Calculated properties

r²SCANh run on SnIrSe in P21/c finished: magnetization M = 0.00 μB/atom
r2SCAN run on Fe2Ir in I4/mmm finished: magnetization M = 2.31 μB/atom
r2SCAN run on hexagonal Ca₅Ir₁₉P₁₂ in P6̄2m finished: magnetization M = 0.00 μB/atom
r²SCAN+U run on triclinic PbMg₁₄FeSi₈O₃₂ in P1̄ (remark: the magnetic order is undecided) finished: magnetization M = 0.07 μB/atom